Computed values

formula	symmetry	theory	remark	result
Ti2Pd3Al	P2/m	r2SCAN	-	electric field gradient V$_{zz}$ at Ti -1.24 ×10²¹ V/m²; η$_Q$(Ti) 0.26; magnitude of e²qQ/h at the Ti site 7.40 MHz; highest-frequency Ti NQR line 1.58 MHz; electric field gradient V$_{zz}$ at Al -1.37 ×10²¹ V/m²; η$_Q$(Al) 0.31
rhombohedral Ga$_2$O$_3$(0001) on rhombohedral Bi$_2$GeTe$_4$(0001)	-	r²SCAN+rVV10 with HSE06 band edges	this method missed its lab check	conduction band lineup (Ga$_2$O$_3$ measured from Bi$_2$GeTe$_4$) 2.33 eV